Computed values

Q: What does LDA give for BaAgSeF (P4/nmm)?
A: The conduction-band effective mass is 0.27 m_0.